Ba4CuZn2Si20 (Ama2) by r2SCAN => electrons per atom (filled shells, Si 3p) 3.1, band centre from the Fermi level (filled shells, Si 3p) -4.00 eV
Rh2NiTe2 (No. 72) by r2SCAN => permittivity at 633 nm (ε1) -0.58, permittivity at 633 nm (ε2) 25
ScMg3S4 (No. 65) by r2SCAN => formation energy -1.70 eV/atom
Y3Rh7P4 (C2/m) by r2SCAN => states at the Fermi level 0.59 per eV per atom
BaAu11Sn (C2/m) by r2SCAN => states at the Fermi level 0.25 per eV per atom
K2HgGeBr6 (R3) by HSE06 => calculated band gap 1.31 eV
PtPdHf (No. 164) by r2SCAN => nearest neighbours (Hf–Pt) 2.67 Å, nearest neighbours (Pd–Pd) 2.75 Å
TiPt5Zn4 (P4/mmm) by r2SCAN => calculated band gap with spin-orbit coupling 0.00 eV